CrGe3 in Pmma, no. 51 by r2SCAN → atomic volume 20 Å^3/atom